Simulation summary

Compound & Space group & Case & Method & Result \\
\hline
K2NaGaP2 & Ibam & - & r2SCAN with spin–orbit coupling & intrinsic carrier density at 900 K 5.2e+15 cm⁻³ \\
hexagonal Nb$_4$GaC$_3$ & P6$_3$/mmc & - & r²SCAN & ω$_{max}$ 658 cm-1; ⟨ω$_{ph}$⟩ 345 cm-1; equivalent Debye temperature for the first phonon frequency moment 662 K; largest gap in the phonon spectrum 213 cm-1; ZPVE 64.2 meV/atom; heat capacity per unit mass at constant volume and 298 K 0.323 J g⁻¹ K⁻¹ \\
Mn3Fe2Ge3O12 & Ia-3d & - & r2SCAN+U & Mn phonon band center 147 cm-1; Fe phonon band center 257 cm-1; Ge phonon band center 296 cm-1; O phonon band center 445 cm-1 \\
CuAu-I-type MnIr & - & - & r²SCAN & ω$_{max}$ 289 cm-1; ⟨ω$_{ph}$⟩ 179 cm-1; equivalent Debye temperature for the first phonon frequency moment 344 K; largest gap in the phonon spectrum 0 cm-1; ZPVE 33.4 meV/atom; heat capacity per unit mass at constant volume and 298 K 0.189 J g⁻¹ K⁻¹ \\
rhombohedral Sr$_3$PtO$_6$ & R-3 & at T = 300 K & r²SCAN & force from third-order IFCs as % of that from second-order IFCs at classical thermal displacements 16; 4ph percentage of the scattering rate of heat-carrying modes 4; percentage contribution of tunneling to thermal conductivity 6 \\
tetragonal Mg$_6$CoMnO$_8$ & P4/mmm & at T = 600 K & r2SCAN+U & lattice thermal conductivity 12 W m⁻¹ K⁻¹; κ$_{lat}$ without phonon-isotope scattering 12 W m⁻¹ K⁻¹; lattice thermal conductivity κ$_L$ for 100 nm grains 7.2 W m⁻¹ K⁻¹; lattice thermal diffusivity 2.9 mm²/s; isochoric volumetric heat capacity 4.03 MJ/(m³ K); anharmonic phonon linewidth as a percentage of phonon frequency (weighted by heat capacity) 3.0 \\
Cd2GeSiAs4 & I-4 & - & HSE06 with spin–orbit coupling & undoped Seebeck coefficient at 600 K -558 μV K⁻¹; undoped Seebeck coefficient at 900 K -380 μV K⁻¹ \\
hexagonal InGaO$_3$ & P6$_3$/mmc & conduction-band electrons & HSE06 with spin–orbit coupling & S (900 K, doping 1e+18 cm⁻³) -455 μV K⁻¹; S (900 K, doping 1e+19 cm⁻³) -261 μV K⁻¹; S (900 K, doping 1e+20 cm⁻³) -102 μV K⁻¹ \\